Simulation summary

1. tetragonal TiTaAl$_{2}$ (P4/mmm), Ga replacing Al, 1 of 16 replaced: SevenNet-0 (machine-learned potential) substitution energy -0.03 eV
2. LiNbO3-type ZnSnO3 (R3c), Be substituting for Zn, 1 in 8: vdW-DF3-opt1 (remark: doubtful: it includes the strain energy of another functional's geometry) substitution energy -1.81 eV
3. trirutile zinc tantalate, Bi replacing Ta, 1 of 8 replaced: PET-OMat-S+D3(BJ) (machine-learned potential) substitution energy 7.36 eV
4. tetragonal ordered YZn$_{2}$Ga$_{0.5}$Al$_{1.5}$ (P-4m2), Hg replacing Ga, 1 of 4 replaced: LDA (remark: doubtful: it includes the strain energy of another functional's geometry) substitution energy 0.29 eV
5. chalcopyrite AgInSe2 (I-42d), Be substituting for Ag, 1 in 8: SevenNet-l3i5 (machine-learned potential) substitution energy -0.63 eV
6. hexagonal Zr$_{5}$InPb$_{3}$ (P6$_{3}$/mcm), Zn replacing In, 1 of 4 replaced: PBEsol substitution energy -0.26 eV
7. monoclinic LaCu$_{2}$Bi$_{2}$S$_{2}$O$_{4}$ (C2/m), Cl replacing S, 1 of 8 replaced: r2SCAN+D3(BJ) substitution energy -1.08 eV
8. tetragonal RhNi$_{3}$Al$_{4}$ (P4/mmm), Cu replacing Ni (site 1 of 2), 1 of 12 replaced: N12 substitution energy 1.02 eV